Simulation summary

[GLLB-SC] CuGaO6Si2 in R3: mean electron effective mass = 0.39 m_e
[r²SCAN] Ag2AuCsS2 in C2/c, keeping the RbAg2AuS2 lattice: mean electron effective mass = 0.48 m_e